Formula & Symmetry & Method & Result \\
\hline
monoclinic V$_{2}$O$_{3}$F$_{3}$ & Cm & r2SCAN+U+rVV10 & 3d-projected electron count per V site in the occupied bands 2.8; DOS-weighted average of E − E$_{VBM}$ over occupied V 3d states -4.25 eV; 2p-projected electron count per O site in the occupied bands 4.6; DOS-weighted average of E − E$_{VBM}$ over occupied O 2p states -3.72 eV; 2p-projected electron count per F site in the occupied bands 5.6; DOS-weighted average of E − E$_{VBM}$ over occupied F 2p states -4.40 eV \\
Rb4NaMg3F12 & Im-3m & r2SCAN & 4p-projected electron count per Rb site in the occupied bands 6.0; occupied Rb 4p band centre relative to E$_{F}$ -6.37 eV; 2p-projected electron count per F site in the occupied bands 5.8; occupied F 2p band centre relative to E$_{F}$ -0.97 eV \\
rhombohedral Rb$_{4}$CdBr$_{6}$ & R-3c & r2SCAN+rVV10 & 4p-projected electron count per Rb site in the occupied bands 6.0; DOS-weighted average of E − E$_{VBM}$ over occupied Rb 4p states -9.00 eV; 4d-projected electron count per Cd site in the occupied bands 10; DOS-weighted average of E − E$_{VBM}$ over occupied Cd 4d states -6.79 eV; 4p-projected electron count per Br site in the occupied bands 5.7; DOS-weighted average of E − E$_{VBM}$ over occupied Br 4p states -0.84 eV \\
triclinic HgV$_{2}$(P$_{2}$O$_{7}$)$_{2}$ & P-1 & r2SCAN+U & 5d-projected electron count per Hg site in the occupied bands 9.8; DOS-weighted average of E − E$_{VBM}$ over occupied Hg 5d states -6.99 eV; 3d-projected electron count per V site in the occupied bands 3.0; DOS-weighted average of E − E$_{VBM}$ over occupied V 3d states -2.47 eV; 3p-projected electron count per P site in the occupied bands 1.1; DOS-weighted average of E − E$_{VBM}$ over occupied P 3p states -7.17 eV \\
K2RhN2 & P-3m1 & r2SCAN & 3p-projected electron count per K site in the occupied bands 6.0; occupied K 3p band centre relative to E$_{F}$ -16.00 eV; 4d-projected electron count per Rh site in the occupied bands 8.1; occupied Rh 4d band centre relative to E$_{F}$ -2.34 eV; 2p-projected electron count per N site in the occupied bands 3.4; occupied N 2p band centre relative to E$_{F}$ -6.80 eV \\
C19H16AuClN2 & Cc & r2SCAN+rVV10 & 2p-projected electron count per N site in the occupied bands 3.0; DOS-weighted average of E − E$_{VBM}$ over occupied N 2p states -5.97 eV; 1s-projected electron count per H site in the occupied bands 0.7; DOS-weighted average of E − E$_{VBM}$ over occupied H 1s states -5.85 eV; 5d-projected electron count per Au site in the occupied bands 9.5; DOS-weighted average of E − E$_{VBM}$ over occupied Au 5d states -2.08 eV \\
monoclinic Mg$_{5}$Ga$_{2}$ & C2/c & r2SCAN & 4s-projected electron count per Ga site in the occupied bands 1.7; occupied Ga 4s band centre relative to E$_{F}$ -6.55 eV; 4p-projected electron count per Ga site in the occupied bands 3.9; occupied Ga 4p band centre relative to E$_{F}$ -2.44 eV \\
tetragonal NaAg$_{2}$InF$_{8}$ & I422 & r2SCAN & 2p-projected electron count per F site in the occupied bands 5.6; DOS-weighted average of E − E$_{VBM}$ over occupied F 2p states -3.01 eV \\